Simulation summary

formula	space group	case	functional	remark	result
ordered TiIn0.8Al0.2	P4/mmm, No. 123	(101) face, 8.7 Å thin film	GGA-PBEsol	-	density of states N(E) averaged over approximately EF ± 0.2 eV 1.065 states/eV per atom
Bi2CuO4	I4/mmm, No. 139	(100) face, 7.8 Å thin film	GGA-PBEsol	-	density of states N(E) averaged over approximately EF ± 0.2 eV 0.434 states/eV per atom
YAuSi	-	(001) film, about 12 Å thick (on the ordered crystal's own axes)	GGA-PBEsol	-	density of states N(E) averaged over approximately EF ± 0.2 eV 0.613 states/eV per atom
BaCu4P2	C2/m, No. 12	(110) face, 7.6 Å thin film	LDA	doubtful: this method may have relaxed the cell to another structure than the given one	density of states N(E) averaged over approximately EF ± 0.2 eV 0.328 states/eV per atom
NiCu5	P-3m1, No. 164	(11-20) face, 7.5 Å thin film	HSE	-	density of states N(E) averaged over approximately EF ± 0.2 eV 0.289 states/eV per atom; spin polarisation in the vicinity of the Fermi level 5.67 %; largest local spin magnetic moment μ_spin 1.063 μB
Ti5WGe2Si2	Cmmm, No. 65	(100) face, 5.3 Å thin film	rev-vdW-DF2	-	density of states N(E) averaged over approximately EF ± 0.2 eV 1.027 states/eV per atom
TiRuSi	Pnma, No. 62	(100) face, 12.1 Å thin film	HSE	-	density of states N(E) averaged over approximately EF ± 0.2 eV 0.478 states/eV per atom
Sr2InSn	P2_1/m, No. 11	(100) face, 6.2 Å thin film	r²SCAN	-	density of states N(E) averaged over approximately EF ± 0.2 eV 0.495 states/eV per atom